Simulation summary

wurtzite GaN (P63mc), Ir on Ga's site, charge -1, spin 3/2, about C3v symmetry, nucleus: Ga with 4 N at 1.93 to 1.95 Å, 6.38 Å from the atom with the most spin, mean of 6 alike; DD-PBE0 on HSE06 geometries (remark: the isotropic part lacks core polarization); gallium-69 contact hyperfine constant 2.69 MHz; ⁶⁹Ga anisotropic hyperfine parameter b (A∥ = a + 2b) 0.16 MHz
β-Ga2O3 (C2/m), F on O's site next to Ti on Ga's site, charge +1, spin 1/2, on the O site with 3 Ga at a mean 1.91 Å and the Ga site with 6 O at a mean 2.00 Å, about C1 symmetry, nucleus: Ga with 4 O at 1.83 to 1.88 Å, 3.45 Å from the atom with the most spin; HSE06 (remark: rough, as it's sensitive to the k-mesh; the isotropic part lacks core polarization); gallium-69 contact hyperfine constant 18.8 MHz; ⁶⁹Ga anisotropic hyperfine parameter b (A∥ = a + 2b) 0.80 MHz